Simulation summary

Ag2AlSbTe4 in #82 | r2SCAN+rVV10 | field gradient Vzz (Al): 0.37 ×10²¹ V/m² | field gradient's asymmetry (Al): 0.00 | quadrupole coupling size (Al): 1.30 MHz | highest NQR line (Al): 0.390 MHz | field gradient Vzz (Sb): -1.51 ×10²¹ V/m² | field gradient's asymmetry (Sb): 0.00
RbPaPo3 in #194 | r2SCAN+rVV10 | electrons per atom (filled shells, Po 6p): 4.3 | band centre from the Fermi level (filled shells, Po 6p): -2.22 eV
Sr2YPd4Sb3 in #115 | r²SCAN | bulk modulus: 78 GPa
Ca2LaCu2Zn2Si4 in #71 | r²SCAN (remark: metallic, and in good metals electrons carry most of the heat) | bulk over shear modulus: 1.55 | longitudinal sound speed: 5.70 km/s | transverse sound speed: 3.35 km/s | mean sound speed: 3.72 km/s | Debye temperature: 413 K | minimum lattice thermal conductivity: 0.96 W/(m K)
YNiGe in Pnma | r²SCAN | permittivity at 633 nm (ε1): 3.0 | permittivity at 633 nm (ε2): 15
Rb2UIBr5 in #8 | r2SCAN+U | site moments (U): 1.97 μB
C16H48Si8 in #2 | r2SCAN+rVV10 | bulk modulus: 8 GPa
Ba3Rh2Au2 in #12 | r²SCAN | states at Fermi level with spin-orbit coupling: 0.37 per eV per atom
PtAlIrO6 in #163 | r²SCAN | mean Bader basin volume (Pt): 12.5 Å³ | mean Bader basin volume (Al): 3.1 Å³ | mean Bader basin volume (Ir): 11.2 Å³ | mean Bader basin volume (O): 10.4 Å³
V8Mn2Co in #12 | r²SCAN | formation energy: -0.1 eV per atom
MgGa2I8 in C2/m | r2SCAN+rVV10 shifted to the HSE06 gap | onset of direct absorption at 1 per μm: 2.97 eV | calculated onset above band gap: 0.19 eV | onset of direct absorption at 10 per μm: 3.89 eV | direct absorption at 589 nm: 0.00 per μm | efficiency of an ideal solar cell 0.5 μm thick by direct absorption: 4.7 %
Gd2Ti2O7 in #36 | r²SCAN | electron effective mass: 3.40 electron masses
Ag3Al5 in #8 | r²SCAN | states at the Fermi level per eV per atom of its element (Ag 4d): 0.035 | states at the Fermi level per eV per atom of its element (Al 3p): 0.19
CaMg2Cu9 in P63/mmc | r²SCAN | absorption of a small sphere in water (400 to 700 nm): 23 μm²/μm³ | absorption of a small sphere in water (700 to 1350 nm): 1.9 μm²/μm³
ZnMnTe2 in R3m | r2SCAN+rVV10 | electron mass (in the ab plane): 0.80 m_e | electron mass (along c): 0.44 m_e
KMgSb in #129 | r2SCAN+rVV10 | quadrupole coupling size (Mg): 1.13 MHz | highest NQR line (Mg): 0.338 MHz | field gradient Vzz (Sb): 1.37 ×10²¹ V/m² | field gradient's asymmetry (Sb): 0.00 | quadrupole coupling size (Sb): 18.0 MHz | highest NQR line (Sb): 5.41 MHz
Sr2AlO4 in #139 | r²SCAN | bulk modulus: 126 GPa
Mg2PdAg in #123 | r²SCAN | elastic constant (C11): 106 GPa | elastic constant (C12): 73.6 GPa | elastic constant (C13): 74.5 GPa | elastic constant (C33): 93.9 GPa | elastic constant (C44): 56.7 GPa | elastic constant (C66): 51.6 GPa
C6H16N2O6 in #4 | r2SCAN+rVV10 | mean Bader basin volume (C): 6.7 Å³ | mean Bader basin volume (H): 4.2 Å³ | mean Bader basin volume (O): 17.2 Å³ | mean Bader basin volume (N): 11.8 Å³
V4Rh4Ir5 in I4/m | r²SCAN | calculated band gap: 0.0 eV
Ta4FeCu in #124 | r²SCAN | field gradient Vzz (Cu): 3.86 ×10²¹ V/m² | field gradient's asymmetry (Cu): 0.00 | quadrupole coupling size (Cu): 20.5 MHz | highest NQR line (Cu): 10.3 MHz
Ba(ClO3)2 in Fdd2 | r²SCAN | shear modulus: 13.3 GPa | Young's modulus: 35.0 GPa | Poisson ratio: 0.32 | density: 3.31 g/cm³ | hydrostatic bulk modulus: 31.5 GPa | universal anisotropy index: 0.68
CuGaI3Cl in #1 | r2SCAN+rVV10 | formation energy: -0.6 eV per atom
CsB5O8 in Pnma | r²SCAN | electron mass (along b): 0.53 m_e | electron mass (along c): 0.57 m_e | electron mass (along a): 0.57 m_e
NbSeO5 in P1 | r2SCAN+rVV10 | nearest neighbours (Se–O): 1.61 Å | nearest neighbours (Nb–O): 1.71 Å
Rb2Al2Sb2O7 in #164 | r²SCAN | electron mass (in the ab plane): 0.62 m_e | electron mass (along c): 1.3 m_e
Na2NiRh2Se6 in #12 | r2SCAN shifted to the HSE06 gap | calculated onset above band gap: 0.29 eV | onset of direct absorption at 10 per μm: 1.25 eV | direct absorption at 589 nm: 23 per μm | efficiency of an ideal solar cell 0.5 μm thick by direct absorption: 21.6 %
CoNb4Te4 in #55 | r2SCAN+rVV10 | nearest neighbours (Co–Co): 2.41 Å | nearest neighbours (Co–Nb): 2.60 Å | nearest neighbours (Nb–Te): 2.82 Å
IrPt4 in #87 | r²SCAN | states at the Fermi level: 1.47 per eV per atom
Sc5RuZn4 in #123 | r²SCAN | electrons per atom (filled shells, Sc 3d): 2.1 | band centre from the Fermi level (filled shells, Sc 3d): -1.65 eV | electrons per atom (filled shells, Ru 4d): 7.6 | band centre from the Fermi level (filled shells, Ru 4d): -2.02 eV | electrons per atom (filled shells, Zn 3d): 9.9 | band centre from the Fermi level (filled shells, Zn 3d): -7.23 eV
Mo4Mn3 in #191 | r²SCAN | mean Bader charge (Mo): 0.05 e | mean Bader charge (Mn): -0.06 e
LuNb6Cl18 in #148 | HSE06 | calculated band gap: 0.6 eV